formula	symmetry	theory	result
ScTiCuAl4Si	Pmm2	r²SCAN	density 3.97 g/cm³; cohesive energy 4.38 eV/atom; states at Fermi level 0.329 per eV per atom
AgAlSi2As4	I-4	r²SCAN	density 4.57 g/cm³; energy above competing phases 53 meV/atom; cohesive energy 3.59 eV/atom
MgPdAs	F-43m	PBEsol	density 6.26 g/cm³; energy above competing phases 54 meV/atom; states at Fermi level 0.44 per eV per atom
Cs2AlTe2I	I-4m2	r²SCAN	density 4.63 g/cm³; energy above competing phases 68 meV/atom; cohesive energy 3.00 eV/atom
Al2Ge2O7	P2/m	r²SCAN	density 4.88 g/cm³; energy above competing phases 20 meV/atom; cohesive energy 5.65 eV/atom
V2B2N2(BF4)F3	P-6c2	r²SCAN+U+rVV10	density 2.73 g/cm³; energy above competing phases 33 meV/atom
yttrium bismuth oxide Y5Bi3O12	I213	r²SCAN	density 6.67 g/cm³; energy above competing phases 57 meV/atom; cohesive energy 5.94 eV/atom
Ba2SrY2Cu2PtO10	C2/m	r²SCAN+U	density 6.73 g/cm³; energy above competing phases -7 meV/atom
Ag2InGaTe2Se2	C2	r²SCAN	density 5.76 g/cm³; energy above competing phases 24 meV/atom; cohesive energy 3.01 eV/atom
thallium(I) arsenate	P63	r²SCAN	density 7.24 g/cm³; energy above competing phases -91 meV/atom; cohesive energy 3.72 eV/atom
magnesium titanium oxide Mg2TiO3	R-3m	r²SCAN	density 4.29 g/cm³; energy above competing phases 47 meV/atom; cohesive energy 5.64 eV/atom
vanadyl phosphate	C2	r²SCAN	density 3.37 g/cm³; energy above competing phases 7 meV/atom; cohesive energy 5.61 eV/atom